{"compound": "(0001)-oriented α-Al2O3 with its surface hydroxylated to 15.3 bridging OH per nm²", "system": "O atom (bonded to C and Ti; accepting an H bond from O; one of 4 alike) of intact adsorbed Ti(OEt)4, adsorbed at an areal density of 0.73/nm²", "method": "PBEsol ΔSCF on r2SCAN+rVV10 geometries", "remark": "not checked against measurements", "core-level O 1s binding-energy shift (relative to O bonded to C and Ti in gaseous Ti(OEt)4) [eV]": -0.68}
{"compound": "amorphous SiO2 with a monoclinic HfO2(001) overlayer", "system": "Hf atom (bonded to 5 O at 1.97 to 2.20 Å; 2.0 Å from the defect's centre; 1.8 Å into the monoclinic HfO2 from the interface) at an O vacancy (charge -2; 3.5 Å into the monoclinic HfO2 from the interface) in a stack", "method": "r2SCAN ΔSCF on HSE06 geometries", "remark": "atoms' shifts narrowly missed their lab check; one small model of the interface; the frozen core made Hf's shifts 21% too large in test molecules", "Hf 4f binding energy shift with respect to the same atom without the defect [eV]": -2.19}